Computed values

The neutral point defect S_Se in a sheet of SSeW (36-atom supercell) was studied in GFN1-xTB (tight binding), where its calculated widest gap near the Fermi level equals 2.088 eV and its calculated gap between filled and empty levels equals 2.088 eV.
The neutral point defect V_C (next to 4 Ge) in ordered Si0.5Ge0.5C in No. 115 (32-atom supercell) was studied in GGA-PBEsol, where its calculated widest gap near the Fermi level equals 0.962 eV and its calculated gap between filled and empty levels equals 0.000 eV.
the manganese chromium oxide Mn2CrO4 in No. 15 was studied in r²SCAN, where its calculated widest gap near the Fermi level equals 0.762 eV and its calculated gap between filled and empty levels equals 0.762 eV.
The point defect Pb_Ga (site 1 of 2) in defect chalcopyrite zinc gallium telluride (1 out of 10) was studied in AM05, where its calculated widest gap near the Fermi level equals 0.695 eV and its calculated gap between filled and empty levels equals 0.000 eV. Experimentally, undoped ZnGa2Te4 (defect chalcopyrite, I-4) has a band gap of 1.35 eV (298 K, structure assignment uncertain).